{"formula": "GdNiGe", "sg": "P63/mmc", "xc": "PBEsol+DMFT", "remark": "4f levels left out", "calculated bandgap [eV]": 0.00}
{"formula": "HfTiFe4Al2", "sg": "P4/nmm", "case": "(2,2) superlattice", "xc": "PET-OMat-S (machine-learned potential)", "bulk modulus K [GPa]": 162}
{"formula": "Au2MnRhS4", "sg": "P2", "case": "1 + 1 superlattice", "xc": "hybrid DFT (HSE06)", "remark": "doubtful: the cell isn't fully relaxed", "mean atomic volume [Å3/atom]": 18.2}
{"formula": "YZnAsO", "sg": "P4/nmm", "xc": "hybrid DFT (HSE06)", "50th-percentile optical transition energy [eV]": 4.745}
{"formula": "USTe", "sg": "P4/nmm", "xc": "SevenNet-l3i5 (machine-learned potential)", "E_f [eV/atom]": -1.05}
{"formula": "YSeS", "sg": "Pmmn", "case": "(2,2) superlattice", "xc": "WC", "calculated bandgap [eV]": 0.37}
{"formula": "AgCuAlGaSe2Te2", "sg": "P2", "case": "(2,2) superlattice", "xc": "DFT-PBEsol", "E_f [eV/atom]": -0.36}
{"formula": "TaNb2WGa2", "sg": "P4mm", "case": "(2,2) superlattice", "xc": "DFT-PBEsol", "mean density of states in a window of roughly ±0.4 eV centred on EF [states/eV per atom]": 0.683}
{"formula": "BaNiPdGa", "sg": "P21/m", "case": "(2,2) superlattice", "xc": "SevenNet-0 (machine-learned potential)", "mean atomic volume [Å3/atom]": 23.1}
{"formula": "MnFeW2P4", "sg": "P-3m1", "case": "(1,1) superlattice", "xc": "PET-OMat-S (machine-learned potential)", "bulk modulus K [GPa]": 180}
{"formula": "ZrTl3Cd3", "sg": "R3m", "case": "(2,2) superlattice", "xc": "PET-MAD-S 1.6 (machine-learned potential)", "E_f [eV/atom]": -0.01}
{"formula": "Mg2RuCu", "sg": "P4/mmm", "xc": "DFT (r2SCAN)", "E_f [eV/atom]": -0.01}
{"formula": "CoNiSi2", "sg": "P21/m", "case": "2 + 2 superlattice", "xc": "PBEsol+SOC", "mean density of states in a window of roughly ±0.4 eV centred on EF [states/eV per atom]": 0.414, "max. atomic spin moment ms [μB]": 0.308, "max. abs. orbital moment on a single atom [μB]": 0.004}
{"formula": "Mg2Zn2S2SeTe", "sg": "Pmm2", "case": "(1,1) superlattice", "xc": "hybrid DFT (HSE06)", "mean atomic volume [Å3/atom]": 24.4}
{"formula": "HfFeZn4", "sg": "F-43m", "xc": "PBEsol+DMFT", "max. long-lived d moment (PM state) [μB]": 0.131, "largest equal-time local magnetic moment of any d shell [μB]": 1.814}
{"formula": "WPt2Pd2", "sg": "C2/m", "xc": "GAM", "remark": "doubtful: it includes the strain energy of another functional's geometry", "E_f [eV/atom]": -0.07}
{"formula": "niobium carbide", "sg": "P-6m2", "xc": "DFT-PBEsol", "mean density of states in a window of roughly ±0.4 eV centred on EF [states/eV per atom]": 0.748}
{"formula": "Sn2Bi2Te3Se3", "sg": "Pm", "case": "(1,1) superlattice", "xc": "r2SCAN+rVV10", "density [g/cm3]": 6.959, "mean NN distance [Å]": 2.878, "lattice parameter a [Å]": 7.272, "unit cell dimension b [Å]": 4.184, "c-axis lattice parameter [Å]": 10.30, "conventional unit cell angle β [degrees]": 104.0}
{"formula": "U2BiSbTe2", "sg": "P21/m", "case": "2 + 2 superlattice", "xc": "DFT (r2SCAN)", "mean atomic volume [Å3/atom]": 30.3}
{"formula": "Ba2ScBiN6", "sg": "P4/mmm", "case": "2 + 2 superlattice", "xc": "HISS", "remark": "doubtful: the cells may be in different spin or electronic states, so their differences needn't come from the stated change", "mean density of states in a window of roughly ±0.4 eV centred on EF [states/eV per atom]": 0.576}
{"formula": "InNbO4", "sg": "Cmcm", "xc": "DFT-PBEsol", "hole conductivity effective mass (directional harmonic mean) [mₑ]": 1.370}
{"formula": "K2BrCl", "sg": "P4/nmm", "case": "(2,2) superlattice", "xc": "DFT (r2SCAN)", "density [g/cm3]": 2.385, "mean NN distance [Å]": 3.162, "lattice parameter a [Å]": 4.573, "c-axis lattice parameter [Å]": 12.89, "average distance between Br and its 6 nearest neighbours [Å]": 3.256, "average distance between Cl and its 6 nearest neighbours [Å]": 3.205}
{"formula": "ZrTaNbMoS8", "sg": "Pm", "case": "2 + 2 superlattice", "xc": "rev-vdW-DF2", "mean density of states in a window of roughly ±0.4 eV centred on EF [states/eV per atom]": 0.542, "spin polarization near the Fermi level [%]": 3.94, "max. atomic spin moment ms [μB]": 0.262}
{"formula": "CsBiTe2", "sg": "R3m", "xc": "DFT (r2SCAN)", "E_f [eV/atom]": -0.73}